{"formula": "Ni₅Zn", "sg": "P6₃/mcm", "xc": "DFT (r2SCAN)", "mean atomic volume [A^3/atom]": 10.9}
{"formula": "Ti₂Si", "sg": "P6₃/mmc", "xc": "DFT (r2SCAN)", "mean atomic volume [A^3/atom]": 15.0}
{"formula": "Mn₂Te₂Se", "sg": "P6₃/mmc", "xc": "r²SCAN+rVV10", "mean atomic volume [A^3/atom]": 23.7}
{"formula": "ZnCrF₄", "sg": "Cmmm", "xc": "r²SCAN+U", "mean atomic volume [A^3/atom]": 12.1}
{"formula": "LuAl3O6", "sg": "P21/c", "case": "no spin", "xc": "DFT (r2SCAN)", "mean atomic volume [A^3/atom]": 9.5}
{"formula": "CaSiO2", "sg": "P21", "xc": "DFT (r2SCAN)", "mean atomic volume [A^3/atom]": 14.7}
{"formula": "RaRhCuH₆", "sg": "P6₃/m", "xc": "DFT (r2SCAN)", "mean atomic volume [A^3/atom]": 11.5}
{"formula": "WGaSi", "sg": "Pbcm", "xc": "DFT (r2SCAN)", "mean atomic volume [A^3/atom]": 15.8}
{"formula": "CO", "sg": "P213", "xc": "r²SCAN+rVV10", "mean atomic volume [A^3/atom]": 20.1}
{"formula": "InGe₂As", "sg": "I4̄2d", "xc": "DFT (r2SCAN)", "mean atomic volume [A^3/atom]": 26.1}
{"formula": "SrCoSc₂S₆", "sg": "C2/m", "xc": "DFT (r2SCAN)", "mean atomic volume [A^3/atom]": 21.4}
{"formula": "Hg3AsSe4I", "sg": "P63mc", "xc": "r²SCAN+rVV10", "mean atomic volume [A^3/atom]": 28.9}
{"formula": "CaCu₃Ge₄O₁₂", "sg": "Im3̄", "xc": "r²SCAN+U", "mean atomic volume [A^3/atom]": 9.4}
{"formula": "CuCoIn₂Se₅", "sg": "P1", "xc": "r²SCAN+rVV10", "mean atomic volume [A^3/atom]": 23.6}
{"formula": "K₂Fe₃O₄", "sg": "Ibam", "xc": "r²SCAN+U", "mean atomic volume [A^3/atom]": 14.8}
{"formula": "GaTi₃N₄", "sg": "Pm", "xc": "DFT (r2SCAN)", "mean atomic volume [A^3/atom]": 10.6}